Computed values

ωB97M-V/C-PCM//B3LYP-D4 gives the aqueous cleavage of the Si-Si bond of SiH2(OH)-Si(SiH3)(GeH3)2 (a cluster model of SiGe) by OH⁻ (3 further explicit waters, etchant at 1 mol/L, direct path with no adduct) (remark: this method missed its lab check) a Gibbs energy of activation at 25 °C taken as the largest increase from the reactants or any preceding minimum of 63.5 kJ/mol and a log10 of the Eyring rate constant per bond (s⁻¹) at 25 °C and 1 M etchant of 1.7.
ωB97M-V/C-PCM//B3LYP-D4 predicts that the aqueous oxidation of the Si-Si bond of SiH2-Si on an edge of a ten-atom cage cut from silicon and capped with H, as on a (100) face (a cluster model of silicon) by H2O2 (3 further explicit waters, etchant at 1 mol/L, multistep oxidation) (remark: this method missed its lab check; a lower path may exist) has a Gibbs energy of activation at 25 °C taken as the largest increase from the reactants or any preceding minimum of 142.0 kJ/mol and a log10 of the Eyring rate constant per bond (s⁻¹) at 25 °C and 1 M etchant of -12.1.
ωB97M-V/C-PCM//B3LYP-D4 predicts that the HfF3-OSi(OH)3 + OH⁻ reaction in water (Hf–O bond breaking, Hf silicate cluster model) (microsolvated by 3 additional H2O, c(etchant) = 1 mol/L, bond hydrolysis) (remark: this method missed its lab check; rough, as its top isn't a saddle; the metal has fewer neighbors than in many solids, so may react far more easily than its film; the metal may hold too few waters; ωB97M-V's barriers on metals are below measured ones; forms with a further bridge, which can be much lower, were left out) has a Gibbs energy of activation at 25 °C taken as the largest increase from the reactants or any preceding minimum of 79.7 kJ/mol and a log10 of the Eyring rate constant per bond (s⁻¹) at 25 °C and 1 M etchant of -1.2.
r2SCAN-D4/SMD//B3LYP-D4 gives the aqueous cleavage of the Si-N bond of Si(OPO(OH)2)(OH)2-NHSiH3 (a cluster model of nitride in phosphoric acid) by water (microsolvated by 3 additional waters, in pure water, associative channel) (remark: this method missed its lab check; ωB97M-V's Si-N barriers are far below those from measured etch rates) a Gibbs energy of activation at 25 °C taken as the largest increase from the reactants or any preceding minimum of 35.3 kJ/mol and a lg(k/s⁻¹) per bond from Eyring theory in pure H2O at 25 °C of 6.6.
PBE0-D3(BJ)/SMD//B3LYP-D4 gives Si–O bond scission by H3PO4 in water for the SiH2(OH)–OSiH3 cluster model of hydrogen silsesquioxane (HSQ) (with 3 extra explicit water molecules and 1 M etchant, via an associative route) (remark: this method missed its lab check) a Gibbs energy of activation at 25 °C taken as the largest increase from the reactants or any preceding minimum of 64.1 kJ/mol and a log10 of the Eyring rate constant per bond (s⁻¹) at 25 °C and 1 M etchant of 1.6.
LC-ωPBE-D3(BJ)/SMD//B3LYP-D4 predicts that the aqueous cleavage of the Si-Si bond of Si(SiH3)F2-SiH3 (a cluster model of silicon) by HF (no further explicit waters, etchant at 1 mol/L, direct path with no adduct) (remark: this method missed its lab check) has a Gibbs energy of activation at 25 °C taken as the largest increase from the reactants or any preceding minimum of 167.7 kJ/mol and a log10 of the Eyring rate constant per bond (s⁻¹) at 25 °C and 1 M etchant of -16.6.
PBE0-D3(BJ)/SMD//B3LYP-D4 predicts that the aqueous cleavage of the In-O bond of In(OH)2(H2O)-OSn(OH)3 (a cluster model of an oxide of In, Ga, Zn or Sn, such as IGZO or ITO) by H3PO4 (with 3 extra explicit water molecules and 1 M etchant, route where the new group first attaches to the metal) (remark: this method missed its lab check; the metal has fewer neighbors than in many solids, so may react far more easily than its film; the metal may hold too few waters; ωB97M-V's barriers on metals are below measured ones; forms with a further bridge, which can be much lower, were left out) has a Gibbs energy of activation at 25 °C taken as the largest increase from the reactants or any preceding minimum of 36.3 kJ/mol and a log10 of the Eyring rate constant per bond (s⁻¹) at 25 °C and 1 M etchant of 6.4.
ωB97M-V/C-PCM//B3LYP-D4 gives Si-O bond scission in Si(OSiH3)2(CH3)-OSiH3 (low-k OSG cluster model) by aqueous HF in the presence of HCl (associative alternative to the most favorable pathway found, 1 M etchant as a preformed complex, 3 added explicit waters) (remark: this method missed its lab check) a Gibbs energy of activation at 25 °C taken as the largest increase from the reactants or any preceding minimum of 91.4 kJ/mol.
ωB97M-V/C-PCM//B3LYP-D4 predicts that the aqueous cleavage of the Si-Ge bond of Si(GeH3)3-GeH3 (a cluster model of SiGe) by HF (3 further explicit waters, etchant at 1 mol/L, associative path) (remark: this method missed its lab check; rough, as its top isn't a saddle; ωB97M-V's barriers for Ge and SiGe are far above those from measured etch rates) has a Gibbs energy of activation at 25 °C taken as the largest increase from the reactants or any preceding minimum of 143.8 kJ/mol and a log10 of the Eyring rate constant per bond (s⁻¹) at 25 °C and 1 M etchant of -12.4.
PBE0-D3(BJ)/SMD//B3LYP-D4 gives Si–F bond scission via acid hydrolysis with H3O⁺(aq) in the post-halogen-etch silicon model cluster SiH(SiH3)2–F (with 3 extra explicit water molecules and 1 M etchant, via an associative route) (remark: this method missed its lab check; probably too high, as the hydronium must stay beside the bond) a Gibbs energy of activation at 25 °C taken as the largest increase from the reactants or any preceding minimum of 87.0 kJ/mol and a log10 of the Eyring rate constant per bond (s⁻¹) at 25 °C and 1 M etchant of -2.4.
r2SCAN-D4/SMD//B3LYP-D4 predicts that the aqueous cleavage of the Si-N bond of Si(OSi(OH)3)(OH)2-NHSiH3 (a cluster model of nitride with silica on it) by OH⁻ (3 further explicit waters, etchant at 1 mol/L, associative path) (remark: this method missed its lab check; ωB97M-V's Si-N barriers are far below those from measured etch rates) has a Gibbs energy of activation at 25 °C taken as the largest increase from the reactants or any preceding minimum of 51.9 kJ/mol and a log10 of the Eyring rate constant per bond (s⁻¹) at 25 °C and 1 M etchant of 3.7.
ωB97M-V/SMD//B3LYP-D4 gives the aqueous-phase reaction in which H2O2 oxidizes the Si-H bond of a SiH(GeH3)2-H cluster used to model SiGe (reactants plus 3 explicit H2O, etchant conc. 1 M, multistep oxidative route) (remark: this method missed its lab check) a Gibbs energy of activation at 25 °C taken as the largest increase from the reactants or any preceding minimum of 145.5 kJ/mol, a log10 of the Eyring rate constant per bond (s⁻¹) at 25 °C and 1 M etchant of -12.7 and a log_10 of the per-bond second-order Eyring rate constant (M⁻¹ s⁻¹) at 25 °C in the dilute limit of -12.7.
ωB97M-V/SMD//B3LYP-D4 predicts that the wet-etch reaction in which liquid water breaks the Si-Si bond of silicon modeled as a Si(OH)F2-SiH3 cluster (associative mechanism in pure water, 3 extra explicit H2O, alternative to the lowest-energy path found) (remark: this method missed its lab check) has a Gibbs energy of activation at 25 °C taken as the largest increase from the reactants or any preceding minimum of 96.0 kJ/mol.
LC-ωPBE-D3(BJ)/SMD//B3LYP-D4 gives Si–Si scission by aqueous NH4⁺/HF2⁻ in SiH2(SiH3)-SiH3 (Si cluster model) (associative reaction path, 1 M etchant as a preformed complex, 3 added explicit waters) (remark: this method missed its lab check) a Gibbs energy of activation at 25 °C taken as the largest increase from the reactants or any preceding minimum of 114.4 kJ/mol and a lg(k/s⁻¹) per bond from Eyring theory at 25 °C and c(preassociated etchant) = 1 mol/L of -7.2.
r2SCAN-D4/SMD//B3LYP-D4 gives the aqueous oxidation of the Ge-Ge bond of Ge(GeH3)(OH)2-GeH3 (a cluster model of germanium) by peracetic acid with HF (3 further explicit waters, etchant at 1 mol/L, its parts already together, multistep oxidation) (remark: this method missed its lab check; B3LYP-D4 and ωB97M-V disagree, so the saddle may be misplaced; ωB97M-V's barriers for Ge and SiGe are far above those from measured etch rates) a Gibbs energy of activation at 25 °C taken as the largest increase from the reactants or any preceding minimum of 54.6 kJ/mol and a lg(k/s⁻¹) per bond from Eyring theory at 25 °C and c(preassociated etchant) = 1 mol/L of 3.2.
r2SCAN-D4/SMD//B3LYP-D4 gives acid hydrolysis of the Si–N bond in the silicon nitride cluster model Si(NH2)3-NHSiF3 by H3O⁺ in aqueous solution (with 3 extra explicit water molecules and 1 M etchant, via an associative route) (remark: this method missed its lab check; probably overstates the barrier, as another protonated group would leave first; ωB97M-V's Si-N barriers are far below those from measured etch rates) a Gibbs energy of activation at 25 °C taken as the largest increase from the reactants or any preceding minimum of 99.5 kJ/mol and a log10 of the Eyring rate constant per bond (s⁻¹) at 25 °C and 1 M etchant of -4.6.
DLPNO-CCSD(T)/CBS//B3LYP-D4 plus ωB97M-V/SMD solvation gives OH⁻-mediated Si–O bond scission in the SiO2 model cluster Si(OH)3-OSiH3 in water (with 3 extra explicit water molecules and 1 M etchant, via an associative route) (remark: this method missed its lab check) a Gibbs energy of activation at 25 °C taken as the largest increase from the reactants or any preceding minimum of 57.9 kJ/mol and a log10 of the Eyring rate constant per bond (s⁻¹) at 25 °C and 1 M etchant of 2.6.
ωB97M-V/C-PCM//B3LYP-D4 predicts that the aqueous cleavage of the Si-N bond of Si(NHSiH3)2(OH)-NHSiH3 (a cluster model of silicon nitride) by OH⁻ (3 further explicit waters, etchant at 1 mol/L, an alternative to the lowest path found, associative path) (remark: this method missed its lab check; ωB97M-V's Si-N barriers are far below those from measured etch rates) has a Gibbs energy of activation at 25 °C taken as the largest increase from the reactants or any preceding minimum of 59.2 kJ/mol.
PBE0-D3(BJ)/SMD//B3LYP-D4 gives acid hydrolysis of the Si–N bond in the silicon nitride cluster model Si(OH)3-NHSiH3 by H3O⁺ in aqueous solution (with 3 extra explicit water molecules and 1 M etchant, via an associative route) (remark: this method missed its lab check; ωB97M-V's Si-N barriers are far below those from measured etch rates) a Gibbs energy of activation at 25 °C taken as the largest increase from the reactants or any preceding minimum of 43.1 kJ/mol and a log10 of the Eyring rate constant per bond (s⁻¹) at 25 °C and 1 M etchant of 5.2.
ωB97M-V/C-PCM//B3LYP-D4 gives OH⁻-mediated In–O bond scission in the In2O3 model cluster In(OH)2(H2O)-OIn(OH)2(H2O) in water (microsolvated by 3 additional H2O, c(etchant) = 1 mol/L, bond hydrolysis) (remark: this method missed its lab check; the metal has fewer neighbors than in many solids, so may react far more easily than its film; the metal may hold too few waters; ωB97M-V's barriers on metals are below measured ones; forms with a further bridge, which can be much lower, were left out) a Gibbs energy of activation at 25 °C taken as the largest increase from the reactants or any preceding minimum of 25.8 kJ/mol and a log10 of the Eyring rate constant per bond (s⁻¹) at 25 °C and 1 M etchant of 8.3.
ωB97M-V/SMD//B3LYP-D4 gives the cleavage of the Si–Ge bond by aqueous F⁻ in the SiH(SiH3)2-GeH3 cluster model of SiGe (with 3 extra explicit water molecules and 1 M etchant, via a direct route with no adduct, other than the lowest route identified) (remark: this method missed its lab check; ωB97M-V's barriers for Ge and SiGe are far above those from measured etch rates) a Gibbs energy of activation at 25 °C taken as the largest increase from the reactants or any preceding minimum of 93.1 kJ/mol.
ωB97M-V/C-PCM//B3LYP-D4 predicts that OH⁻-mediated Sn–O bond scission in the SnO2 model cluster Sn(OH)3-OSn(OH)3 in water (no further explicit waters, etchant at 1 mol/L, hydrolysis) (remark: this method missed its lab check; the metal has fewer neighbors than in many solids, so may react far more easily than its film; the metal may hold too few waters; with so few waters the separated reactants lie too high, so the etchant seems too reactive; ωB97M-V's barriers on metals are below measured ones; forms with a further bridge, which can be much lower, were left out) has a Gibbs energy of activation at 25 °C taken as the largest increase from the reactants or any preceding minimum of 112.0 kJ/mol and a log10 of the Eyring rate constant per bond (s⁻¹) at 25 °C and 1 M etchant of -6.8.
r2SCAN-D4/SMD//B3LYP-D4 predicts that Ge-H bond cleavage in Ge(SiH3)(OH)2-H (SiGe cluster model) by aqueous OH⁻ (with 3 extra explicit water molecules and 1 M etchant, via an associative route) (remark: this method missed its lab check; ωB97M-V's barriers for Ge and SiGe are far above those from measured etch rates) has a Gibbs energy of activation at 25 °C taken as the largest increase from the reactants or any preceding minimum of 75.3 kJ/mol and a log10 of the Eyring rate constant per bond (s⁻¹) at 25 °C and 1 M etchant of -0.4.
ωB97M-V/SMD//B3LYP-D4 gives HF2⁻-mediated Ge–Si bond scission in the SiGe model cluster GeH(GeH3)2-SiH3 in water (with 3 extra explicit water molecules and 1 M etchant, via a direct route with no adduct, other than the lowest route identified) (remark: this method missed its lab check; ωB97M-V's barriers for Ge and SiGe are far above those from measured etch rates) a Gibbs energy of activation at 25 °C taken as the largest increase from the reactants or any preceding minimum of 185.4 kJ/mol.